DFT results

When Fe13O15 (space group P-1) is calculated with r²SCAN+U, the ρ is 5.43 g/cm3 and the ΔE vs. competing phases is 51 meV atom⁻¹.

When CrGdTeO6 (space group P-31c, #163) is calculated with r²SCAN+U, the bulk modulus B is 158 GPa.

We ran phonons alone in r²SCAN, at 300 K on GaCuY2Ge2 (space group Pmm2, #25) and found that its r2SCAN electron mean free path at 300 K, including any spin-orbit correction is 5.3 nm and its phonon contribution to the electrical resistivity at 300 K is 41.69 μΩ cm.

When scheelite-type MoCaO4 (space group I4_1/a, #88) (non-spin-polarized) is calculated with r²SCAN0, the formation enthalpy is -2.7 eV atom⁻¹. Measurements on MoCaO4 (I41/a) find a formation enthalpy of -369.5 kcal/mol (298 K).

We ran DFT-PBEsol on Pd2NiTe2 (space group Ibam, #72) and found that its modulus of rigidity is 32 GPa and its E is 87 GPa.

We ran r²SCAN+rVV10 on NbBiBa2O6 (space group R-3, #148) and found that its net spin moment is 0.0 μB/atom.

We ran Boltzmann equation in r²SCAN+U on Tc3Ni34O40 (space group I4/mmm, #139) and found that its average frequency-normalised phonon broadening at 300 K from r2SCAN+U Boltzmann transport calculations is 1.65 %.

We ran DFT-r2SCAN on La2MgIn8 (space group P4/mmm) and found that its relative width of the superconducting gap distribution on the Fermi surface in r2SCAN, with any spin-orbit coupling correction is 36 %, its clean-limit London penetration depth (r2SCAN, with any spin-orbit correction) is 51 nm, its clean-limit coherence length (r2SCAN, with any SOC correction) is 463 nm, its λ × mean-squared phonon energy from r2SCAN (SOC correction included, if any) is 65 meV² and its logarithmic average phonon frequency ω_log is 7.8 meV.

We ran DFT-r2SCAN on Bi4Fe3ScO12 (space group C2) and found that its modulus of rigidity is 61 GPa and its E is 155 GPa.

We ran HSE06 with spin-orbit coupling on Ga2SrAs2 (space group P2/m, #10) and found that its difference between the direct and fundamental band gaps (HSE06+SOC) is 0.00 eV and its decrease in the HSE06 bandgap on including SOC is 0.01 eV.

We ran HSE06, on the structure from r²SCAN on Co2Ge3O8 (space group Pmn2_1, #31) and found that its ion-clamped dielectric constant is 3.77.

We ran DFT-r2SCAN on Rh4GdB4 (space group P4_2/nmc, #137) and found that its volume is 12 Å³/atom.

When pyrochlore Lu2Ge2O7 is calculated with DFT-r2SCAN, the ρ is 8.53 g/cm3, the ΔE vs. competing phases is -41 meV atom⁻¹ and the cohesive energy of the solid is 6.14 eV atom⁻¹.

We ran Boltzmann equation in r²SCAN on ZrSiO4 (space group I4_1/amd, #141) (temperature: 300) and found that its orientation-averaged phonon thermal conductivity at 300 K from r²SCAN Boltzmann transport calculations is 21.51 W/m·K, its lattice thermal conductivity along the least conductive direction at 300 K (r2SCAN) is 20.19 W/m·K, its lattice thermal conductivity anisotropy κ_max/κ_min at 300 K (r2SCAN) is 1.2, its mean relative phonon linewidth at 300 K (r2SCAN) is 0.9 % and its relative coherence contribution to the lattice thermal conductivity at 300 K (BTE, r2SCAN) is 1.67 %. When it is measured, the thermal conductivity is 5.02 W/(m K) (zircon, ceramic, 298 K).

When Ru7B3 (space group P6_3mc, #186) is calculated with r²SCAN with the coupling to phonons, the r2SCAN Sommerfeld coefficient is 43.51 mJ/(mol K²).

When BeAg2SiTe4 (space group I-4, #82) is calculated with HSEsol, of the electrons alone, at long wavelengths, the Δn is 0.027 and the RI is 2.898.

When Heusler AlHfCo2 is calculated with DFT-r2SCAN, the average 400–700 nm optical absorption per particle volume for a small spherical nanoparticle in water is 10.7 μm² per μm³.

When Y2CTe (space group P6_3/mmc, #194) (temperature: 300) is calculated with DFT-HSE06, the Γ_4ph/Γ_total of heat-carrying modes (300 K, BTE, HSE06) is 6.8 % and the Λ50 at 300 K (phonon BTE, HSE06) is 16.0 nm.

When AlGaN2 (space group P3m1, #156) is calculated with DFT-r2SCAN, the EPC constant λ at a p-type doping level of 0.1 holes/atom (r2SCAN) is 0.23, the logarithmic average phonon frequency ω_log at 0.1 holes per atom in r2SCAN is 35.3 meV, the superconducting critical temperature Tc at a hole doping of 0.1 per atom (anisotropic theory, r2SCAN) is 0.0 K and the r2SCAN superconducting transition temperature at a doping of 0.1 holes per atom is 0.0 K.

We ran DFT-r2SCAN on V3Ti2C5 (space group C2/m, #12) and found that its net spin moment is 0.0 μB/atom.

We ran DFT-r2SCAN on Mg2Ni2Ge (space group C2/c) and found that its volume is 15 Å³/atom.

When Cu3SI2 (space group Imm2, #44) is calculated with the bands' velocities (r²SCAN, with PBEsol's spin-orbit correction), the plasma frequency (r2SCAN, with any SOC correction) is 2.46 eV.

When Cu6ZnFe2Ge3S12 (space group I-4) is calculated with Boltzmann equation in r²SCAN, the average phonon linewidth-to-frequency ratio at 300 K from the Boltzmann transport equation with r2SCAN is 2.84 %.

When Ga2O3 (space group C2/m, #12) is calculated with a learned potential, at 300 K with vibrations, on a structure that the potential relaxed and DFT didn't, the V(300 K) from an ML potential including phonons is 10.48 Å³/atom.

We ran r²SCAN+rVV10 on a (11-20)-oriented Pd5Sr surface (space group P6/mmm, #191) and found that its surface energy is 1.6 J m-2.

When Ni5B3 (space group I4/mcm, #140) is calculated with DFT-r2SCAN, the ρ is 8.02 g/cm3, the ΔE vs. competing phases is 38 meV atom⁻¹, the cohesive energy of the solid is 5.48 eV atom⁻¹ and the DOS at the Fermi level is 0.45 per eV per atom.

When HfGeTe3 (space group Pnma, #62) is calculated with r²SCAN+rVV10, the phonon mean free path at 50% cumulative lattice thermal conductivity at 300 K (BTE, r2SCAN) is 15.2 nm and the 4-phonon to total scattering rate ratio for heat-carrying modes (phonon BTE, r2SCAN, 300 K) is 9.5 %.

When a (10-10)-oriented NbBaS3 surface (space group P6_3/mmc, #194) is calculated with DFT-r2SCAN, the surface energy is 0.3 J m-2.

We ran DFT-r2SCAN on a (110)-oriented ZnY3N surface (space group Pm-3m, #221) and found that its surface energy is 1.2 J m-2.

We ran DFT-r2SCAN on Sc4GeTe3 (space group C2/m) and found that its volume is 24 Å³/atom.

We ran r²SCAN+rVV10 on a (11-20)-oriented CoTh5Sb3 surface (space group P6_3/mcm, #193) and found that its surface energy is 1.2 J m-2.

We ran DFT-r2SCAN on CoPrGe2 (space group Cmcm, #63) (remark: 4f moments left out) and found that its net spin moment is 0.0 μB/atom.